Within DFT (PBEsol), TiTa2Nb6 (C2/m, #12) is found to have a bulk modulus of 179 GPa.
A Mg dopant on a Sc site in ScCu2O4 (C2/c, #15) (site fraction 1/4) was studied in r2SCAN+D3(BJ)-ATM (remark: doubtful: the cells may differ in a second way, such as a distortion that only some of them made, so their differences needn't come from the stated change), where its density of states within about 0.4 eV of the Fermi level equals 0.244 states/eV per atom.
Within DFT (r2SCAN), the (100) surface plane of potassium orthovanadate (K3VO4) (I-42m, #121) (slab thickness = 5.6 Å) is found to have an electron affinity of 0.46 eV.
A neutral vacancy on the Sr sublattice (4-fold site) in Sr6ZnBi2 (P31m, #157) (27-atom cell, chemical potentials of the pure elements) was studied in r2SCAN+rVV10 (remark: doubtful: it includes the strain energy of another functional's geometry), where its formation energy equals 0.62 eV.
The neutral Br self-interstitial in TlCdSbBr6 (P312, #149) (27-atom cell, chemical potentials of the pure elements) was studied in DFT (PBEsol), where its formation energy equals 0.64 eV.
A W dopant on a Ru site in B2 TiRu (Pm-3m, #221) (site fraction 1/16) was studied in DFT (r2SCAN), where its lattice constant a equals 3.072 Å, its mean distance from the doped site to its 8 nearest neighbours equals 2.662 Å and its change in volume per atom equals 0.515 %.
CoAl3 (P-3m1) was studied in DFT (r2SCAN), where its volume equals 14.0 Å³/atom.
Within OFR2, MnCoFe6Pd2Ni2 (Pm, #6) (remark: doubtful: it includes the strain energy of another functional's geometry) is found to have a formation energy of 0.07 eV/atom.
Within hybrid DFT (HSE06), Na5AuBrCl3 (Cm, #8) is found to have a mean distance from Cl to its 6 nearest neighbours of 2.861 Å and a mean distance from Br to its 6 nearest neighbours of 2.954 Å.
Within hybrid DFT (HSE06), a Zn dopant on a Ga site (site 2 of 5) in In2Ga5P4As3 (Cm, #8) (site fraction 1/10) is found to have a calculated widest gap near the Fermi level of 1.363 eV and a calculated gap between filled and empty levels of 0.000 eV.
CoAg2Al2 (R3m, #160) was studied in DFT (PBEsol) (remark: without LO-TO splitting), where its highest zone-center phonon equals 332 cm-1.
Within MACE-MPA-0 (machine-learned potential), La2Au4Zn2AlGa (C222, #21) is found to have a shear modulus (Hill average) of 14.24 GPa, a Young's modulus (Hill average) of 40.33 GPa, a highest zone-centre vibration of the computed cell of 240.0 cm⁻¹, an energy of mixing from LaAu2ZnAl and LaAu2ZnGa in the I-4m2 structure of -0.880 meV/atom, a Poisson's ratio (Hill average) of 0.416 and a longitudinal speed of sound in a polycrystal of 3.146 km/s.
A neutral Sn-on-Ag antisite (site 6 of 7) in AuAg12Sn3 (Amm2, #38) (32 atoms per supercell) was studied in hybrid DFT (HSE06), where its density of states within about 0.4 eV of the Fermi level equals 0.241 states/eV per atom.
Zr2SSe2Te (Cm) was studied in r2SCAN+D3(BJ), where its mean spacing of the layers equals 6.395 Å.
A neutral Zr-on-vanadium antisite (next to 8 Si, 2 Ti and 2 V) in ZrTi3V2Si6 (Pm, #6) (24 atoms per supercell) was studied in DFT (LDA), where its density of states within about 0.4 eV of the Fermi level equals 0.636 states/eV per atom.
Within PET-MAD-S 1.6 (machine-learned potential), a neutral vacancy on the Ru sublattice in LaRuGe (P4/nmm, #129) (24-atom cell, chemical potentials of the pure elements) is found to have a formation energy of 1.09 eV.
ZnHg3Ge2Te8 (C2, #5) was studied in MS0 (remark: doubtful: the gap is so narrow that the bands may be inverted), where its electron effective mass equals 0.05 m_e.
Within DFT (r2SCAN), AgCuAu2Sn2 (Immm, #71) is found to have a lattice constant a of 4.033 Å, a lattice constant b of 4.221 Å, a lattice constant c of 13.55 Å, a density of 11.56 g/cm³, a mean distance to the nearest neighbour of 2.748 Å and a shortest distance between two atoms of 2.735 Å.
SrCoRuGe2 (I-4m2, #119) was studied in DFT (r2SCAN), where its lattice constant a equals 4.153 Å and its lattice constant c equals 10.67 Å.
Within PET-OMat-S (machine-learned potential), Zr4SiC2P (P-6m2, #187) is found to have an elastic constant C44 of 118.9 GPa, a Poisson's ratio (Hill average) of 0.248, a longitudinal speed of sound in a polycrystal of 6.972 km/s, a transverse speed of sound in a polycrystal of 4.037 km/s and an elastic Debye temperature of 528.9 K.
A Ni dopant on a Pt site (site 1 of 2) in D022 VPt3 (site fraction 1/24) was studied in DFT (PBEsol) (remark: doubtful: the cells may be in different spin or electronic states, so their differences needn't come from the stated change), where its substitution energy equals 0.03 eV.
Within N12, the (010) surface plane of HfNbNiSi2 (C2/m, #12) (slab thickness = 3.8 Å) is found to have a calculated band gap of 0.00 eV.
The (100) surface plane of SrMg2O3 (Immm, #71) (slab thickness = 6.7 Å) was studied in hybrid DFT (HSE06), where its calculated band gap equals 3.53 eV.
A neutral Ge-on-Tl antisite in Tl2Cu2GeTe4 (Fmm2, #42) (36-atom cell, chemical potentials of the pure elements) was studied in PET-OMat-S (machine-learned potential), where its formation energy equals 1.06 eV.
A S dopant on an O site (site 2 of 3) in CaMg3O4 (Pmmm, #47) (site fraction 1/16) was studied in hybrid DFT (HSE06), where its calculated widest gap near the Fermi level equals 5.293 eV and its calculated gap between filled and empty levels equals 5.293 eV.
Within DFT (PBEsol), an Al dopant on a Bi site in La2BiO2 (I4/mmm, #139) (site fraction 1/5) is found to have a substitution energy of 2.12 eV.
A 2D form of AsSeCl (P63mc, #186) (N = 2 layers) was studied in DFT (LDA) (remark: doubtful), where its ionization potential equals 6.76 eV.
The (100) surface plane of Zr2PtGa2 (P4/mbm, #127) (slab thickness = 9.7 Å) was studied in HISS, where its density of states within about 0.2 eV of the Fermi level equals 0.427 states/eV per atom.
A Ta dopant on a W site in barium manganese tungstate (Ba2MnWO6) (I4/mmm, #139) (site fraction 1/4) was studied in DFT (PBEsol) (remark: not the ground state), where its substitution energy equals -2.42 eV.
Within DFT (r2SCAN), a neutral N interstitial in Ti3InN (Cmmm) (30-atom cell) is found to have a largest shift of a host atom of 0.291 Å.
Within DFT (PBEsol), ordered InP0.5As0.5 (Pmc21, #26) is found to have a formation energy of -0.19 eV/atom.
Within DFT (r2SCAN), a neutral vacancy on the C sublattice (site 6 of 7) in Si5C7 (Pm, #6) (supercell size: 24 atoms, chemical potential limit: Si-rich) is found to have a formation energy of 2.25 eV.